DFT (PBEsol) gives cubic Ca3AsI3 in Pm-3m, no. 221 a bulk modulus of 33 GPa. PET-OMAD-S (machine-learned potential) predicts that SnInK in F-43m, no. 216 has a bulk modulus of 27 GPa. MACE-MPA-0 (machine-learned potential) gives Mg3Co5O8 in P3m1 (remark: not the ground state) a bulk modulus of 140 GPa. DFT (PBEsol) predicts that PtSi (platinum silicide) in Pm-3m, no. 221 has a bulk modulus of 209 GPa.